Calculated properties

Mo + W system (two neutral atoms in free space), classical trajectories on the repulsive branch of the lowest potential curve found, W impinging on stationary Mo, laboratory impact energy by scalar-relativistic r2SCAN (remark: not checked against measurements) => cross-section for nuclear stopping at an energy of 292 eV 609 eV Å², cross-section for nuclear stopping at an energy of 875 eV 1250 eV Å², cross-section for nuclear stopping at an energy of 2916 eV 2500 eV Å², cross-section for nuclear stopping at an energy of 8748 eV 4220 eV Å²
OH-terminated α-quartz SiO₂(0001) (geminal silanols, 9.7 OH/nm²), etch step (*O)2Si(OH)2 + H2O(g) + NH3(g) → (*O)Si(OH)3 + *OH + NH3(g) (H2O breaking the Si-O back bond, with NH3 as the proton's relay), simulation box with 1.44 nm² in-plane area by HSE06-D3(BJ)//r2SCAN+rVV10 with a ωB97M-V cluster correction (remark: r2SCAN+rVV10 missed its lab check on barriers; a better way to the gas may need less) => overall energy barrier (largest increase from any state to a subsequent one, including desorption) 1.67 eV
diamond cubic silicon, point defect Y_Si, charge 0, spin 1/2, about C1 symmetry, nucleus: Y with 6 Si at 2.70 to 3.31 Å, part of the defect, 2.8 Å from the atom with the most spin by r2SCAN on HSE06 geometries (remark: sensitive to the k-mesh) => spin density integrated over the atom's Voronoi cell 0.049 electrons
fluorine substituting for oxygen in amorphous Ga₂O₃, Ga–O bond distances of 1.84, 1.84 and 1.91 Å at this oxygen site before the defect is introduced by DD-PBE0 (remark: a learned potential made the glass; not checked against measurements; one site in one model; may include the glass's own relaxation; the ion has left its site, so it's more like an interstitial near a neutral vacancy) => Ec − ε(+/-) 0.95 eV
(Ca, Si)-codoped w-GaN with Ca on 8.33% and Si on 8.33% of cation sites, 0 GPa, Ga₄₀Ca₄Si₄N₄₈ quasirandom supercell, single configuration by r2SCAN (remark: not checked against measurements) => cell parameter a 3.208 Å, unit-cell edge c 5.222 Å
HfZrO₄ (HZO) (space group No. 7), nearest-neighbor Hᵢ–v_O pair, polar orthorhombic phase, Hf and Zr in alternate (001) planes, charge -2, spin 1/2, on the O site with 1 Hf and 2 Zr at a mean 2.11 Å, about C1 symmetry, nucleus: Hf with 7 O at 2.02 to 2.28 Å, 3.39 Å from the atom with the most spin by HSE06 => spin density integrated over the atom's Voronoi cell -0.013 electrons, integrated d spin density inside the atomic PAW sphere -0.010 electrons
gaseous AsCl2(NHtBu), name: (tert-butylamino)dichloroarsine by ωB97M-V without VV10//ωB97X-D3(BJ) => permanent dipole moment (PDM) 3.42 D
a-InGaZnO (In:Ga:Zn = 1:3:6), O atom (bonded to 1 Ga and 3 Zn; 2.48 Å from the defect) at an O vacancy (charge 0; the missing O was bonded to 1 Ga and 3 Zn; nearest metals Zn at 1.5 Å, Zn at 1.6 Å, Zn at 1.9 Å, Ga at 2.6 Å and Zn at 3.1 Å) by r2SCAN (remark: not checked against measurements; a learned potential made the glass; includes a lasting rearrangement of the glass; with the core hole its sign may differ) => initial-state ΔBE(O 1s) vs. the O mean in the defect-free film 0.47 eV, initial-state ΔBE(O 1s) vs. the same atom without the defect 0.46 eV
Ru (0001), bare, bis(2,4-dimethylpentadienyl)ruthenium adsorbed on a full inhibitor layer of bis(dimethylamino)dimethylsilane (bound by SiMe2(NMe2)2 → SiC6H17N2* + ½ H2; 1.9 per nm²), 1.57 nm² of surface per supercell by r2SCAN+rVV10 (remark: not checked against measurements) => molecular adsorption energy (negative if bound) -0.80 eV
the reaction CH2CHCCH* → CH2CHCC* + H* on Mo(111) by r2SCAN+rVV10//rev-vdW-DF2 (remark: the same calculation in rev-vdW-DF2 missed its lab check) => activation energy (Ea) relative to the adsorbed reactant state 0.37 eV, apparent activation energy relative to the gas-phase reactant -4.15 eV
H-terminated Si₀.₅Ge₀.₅(100)-(2×1) (one H per dimer atom), band of the Ge-H stretch of GeH bonded to Ge and two Si (one mode per cell) at the reacting site after the step Si-H* + Hf(NMe2)4 → Si-Hf(NMe2)3* + HNMe2, computational cell 1.2 nm² in area by PBEsol (remark: not checked against measurements; one random arrangement of the alloy; the product may have lower forms; rough, from few k-points) => integrated IR absorption intensity per cell, summed over both in-plane polarisations 33 km/mol
an isolated pair of neutral Lu and Os atoms, lowest electronic state found, relative to the separate atoms by scalar-relativistic PBE0 (remark: not checked against measurements) => interatomic potential at 0.45 Å 7148.6 eV, interatomic potential at 0.5 Å 5023.5 eV, interatomic potential at 0.6 Å 2545.8 eV, interatomic potential at 0.7 Å 1365.1 eV, interatomic potential at 0.8 Å 767.1 eV, interatomic potential at 0.9 Å 441.6 eV
Al3V (space group I4/mmm), interstitial Al, Al-Al dumbbell on Al's site, oriented about ⟨001⟩, D022 structure by PBEsol + dilute-defect thermodynamics with r2SCAN vibrations (remark: not checked against measurements) => log10 of the equilibrium defect site fraction (per lattice site) at 400 °C, on-stoichiometry -34.4, log10 of the equilibrium defect concentration per lattice site at 400 °C with 0.2 at.% excess Al -32.3, log10 of the equilibrium defect concentration per lattice site at 400 °C with 0.2 at.% excess V -36.0
HfSiO₄ (hafnium silicate) (space group No. 141), point defect Mo_Si by HSE06 (remark: less sure for a partly filled d or f shell; the host's gap may be too narrow) => ε(2+/+) − Ev 2.81 eV, Ec − ε(2+/+) 4.40 eV, ε(+/0) − Ev 3.69 eV, Ec − ε(+/0) 3.53 eV, ε(0/-) − Ev 5.14 eV, Ec − ε(0/-) 2.07 eV
Hf2In5 (space group P4/mbm), r2SCAN structure by PBEsol => G/A (ballistic) across (001) 0.558 ×10¹⁵ S/m², G/A (ballistic) across (100) 0.212 ×10¹⁵ S/m², G/A (ballistic) across (110) 0.203 ×10¹⁵ S/m², G/A (ballistic) across (101) 0.539 ×10¹⁵ S/m², G/A (ballistic) across (111) 0.521 ×10¹⁵ S/m²
alpha-alumina (space group No. 167), point defect As_Al, q = -2, As displaced from the lattice site after relaxation by r2SCAN => length of each of the 3 shortest As–O contacts, counting neighbors of As and of its unrelaxed position 2.00 Å, As–O stretching force constant for the 3 nearest O atoms among the neighbors of As and of its initial site 6.9 eV/Å², d(As–O) for the 4th–6th nearest O atoms among those neighbouring As or its original site 2.80 Å, As–O bond-stretching force constant (4th to 6th closest O atoms among the neighbours of As and of its original site) 1.7 eV/Å²
an As dangling bond (backed by one Al, one Ga and one In) near the interface of Al2O3 on As-terminated In0.5Ga0.5As(001), 1.0 Å into the In0.5Ga0.5As from interface 2, the lower As-terminated (001) face of In0.5Ga0.5As against Al2O3, total charge 0, reaction: As-H + H2O → As-OH + H2 by HSE06 (remark: one path at one site in one model; an end point may not be fully relaxed; more than one step, with one saddle converged; the path dips below its start; not checked against measurements) => activation energy of the forward reaction 1.19 eV
wurtzite gallium nitride, nearest-neighbor Hᵢ–v_N pair, μ_tot(q = +2) = 0 μB, μ_tot(q = +1) = 1 μB by HSE06 (remark: one charge is never the lowest (negative U); from an extrapolated curve; such values missed their lab check) => reorganization energy in charge state +1, from the optimized geometry of charge state +2 1.00 eV
reaction (Cp)* → CHCHCHCHCH* on Rh(111) precovered with 3.0 I per nm², slab area 1.01 × 10⁻¹⁴ cm² per cell by optB88-vdW//rev-vdW-DF2 (remark: not checked against measurements) => reaction energy with each species adsorbed separately 0.58 eV
diamond-cubic germanium (space group No. 227), point defect Zn_Ge, q = -2, n_def = 1 × 10²⁰ cm⁻³, no scattering by free carriers by r2SCAN + T-matrix and Boltzmann transport (remark: this method missed its lab check on dopants that give free carriers) => lattice contribution to thermal conductivity at 300 K including boundary scattering with Lb = 20 nm 7.51 W m⁻¹ K⁻¹, lattice contribution to thermal conductivity at 300 K including boundary scattering with Lb = 100 nm 15.5 W m⁻¹ K⁻¹, lattice contribution to thermal conductivity at 300 K including boundary scattering with Lb = 1000 nm 27.5 W m⁻¹ K⁻¹
NaCl-type yttrium monotelluride, DFT-r2SCAN optimised crystal structure by PBEsol + Boltzmann transport with a constant relaxation time (remark: the same calculation in r2SCAN missed its lab check on Hall coefficients for a constant mean free path; without dispersion, so weakly bound layers or chains may lie too far apart; the lattice has imaginary phonons at 295 K in one or more functionals) => weak-field ordinary Hall coefficient at 295 K -2.79 ×10⁻¹⁰ m³/C
the gas-phase silylation HfCl4 + SiH4 → Hf(SiH3)Cl3 + HCl by ωB97M-V//ωB97X-D3(BJ) (remark: not checked against measurements) => enthalpy of activation at 298 K (singlet pathway, from separated reactants) 203.3 kJ/mol
amorphous Si3N4 with 4.3 NH2 and 4.3 NH per nm², reaction N-H* + MoO2(acac)2 → N-MoO2(acac)* + Hacac (MoO2(acac)2 = bis(acetylacetonato)dioxomolybdenum) at a full inhibitor layer of acetylacetone (enol) (bound by Hacac + NH2* → C5H7O2* + NH3; 3.4 per nm²), less one molecule per cell,, 1.16 nm² cell, gas at 10 Pa by transition-state theory on r2SCAN+rVV10 (remark: not checked against measurements; its edge-sharing tetrahedra may be unusually reactive; one patch of a glass that a learned potential made; the slab has a lower form; with estimated vibrations) => log10(k_−1/s⁻¹) for the reverse step at 250 °C 3.2, log10 of the reactive uptake coefficient at 250 °C -17.3
bare TiN(100), reaction Hf(NEtMe)4 → C12H31HfN4* + H* (by C-H scission, on the surface's metal atoms; Hf(NEtMe)4 = tetrakis(ethylmethylamido)hafnium), 1.16 nm² cell, gas at 10 Pa by transition-state theory on rev-vdW-DF2//r2SCAN+rVV10 (remark: this method missed its lab check on sticking probabilities; assumes that the H is carried off; crowded by its periodic images) => log10 of the site-normalized net reaction rate in s⁻¹ at 150 °C, with competing channels neglected 0.8, log10 of the site-normalized net reaction rate in s⁻¹ at 250 °C, with competing channels neglected 3.0, log10 of the site-normalized net reaction rate in s⁻¹ at 350 °C, with competing channels neglected 2.0, log10 of the site-normalized net reaction rate in s⁻¹ at 450 °C, with competing channels neglected 0.7